Calculations on cubic HfMgF₆ (space group Fm3̄m, #225) with DFT-r2SCAN yield a crystallographic density D_x of 4.18 g/cm³, an energy relative to competing phases of -10 meV per atom and a crystal binding energy relative to isolated atoms of 5.66 eV atom⁻¹.
Calculations on orthorhombic ZrSrO₃ (space group Pnma, #62) (spin-restricted) with DFT-r2SCAN yield a crystallographic density D_x of 5.42 g/cm³ and a crystal binding energy relative to isolated atoms of 6.79 eV atom⁻¹. In the lab, ZrSrO3 (Pnma) shows a density of 5.48 g/cm³.
Calculations on chalcopyrite CuTlS₂ (space group I4̄2d, #122) with r²SCAN+rVV10 yield a crystallographic density D_x of 6.28 g/cm³, an energy relative to competing phases of 3 meV per atom, a crystal binding energy relative to isolated atoms of 3.47 eV atom⁻¹ and a DOS at the Fermi level of 0.02 per eV per atom. When it is measured, the density is 6.32 g/cm³ (chalcopyrite).
With DFT-r2SCAN, we obtain for rhombohedral Cd₃Rh₂Mg₃ (space group R3m, #160) a crystallographic density D_x of 7.39 g/cm³, an energy relative to competing phases of 65 meV per atom, a crystal binding energy relative to isolated atoms of 2.66 eV atom⁻¹ and a DOS at the Fermi level of 0.44 per eV per atom.